formula; symmetry; theory; result
monoclinic C6H14ClNO6; No. 4; r2SCAN+rVV10; conduction-band effective mass 15.00 m₀
cubic As5Se8; No. 216; r2SCAN+rVV10; "elastic shear modulus 7.1 GPa; Young's modulus of elasticity 20.0 GPa; Poisson's ratio ν 0.41; calculated density 4.99 g cm⁻³; K 38.4 GPa; universal anisotropy 0.77"